Computed values

SCAN+rVV10 run on BaSrAu4O4 (space group I-4m2, tetragonal) finished: CBM effective mass = 0.15 m₀
r2SCAN+rVV10 run on LaMnSbO6 (space group P312) finished: formation energy = -2.49 eV per atom
GGA-PBEsol run on HgSnZn2Te4 (space group C2/m, monoclinic) finished: bulk modulus B = 57 GPa
PBEsol+DMFT run on TaV2C2 (space group R-3m, rhombohedral) finished: largest paramagnetic-state d-shell local moment at long times = 0.155 Bohr magnetons, largest unscreened (instantaneous) d-shell local moment = 1.778 Bohr magnetons, quasiparticle mass enhancement = 1.206